According to PBEsol+D3, orthorhombic Cd5STe4 (Imm2) (remark: doubtful: it includes the strain energy of another functional's geometry) has a heat of formation of -0.3 eV per atom.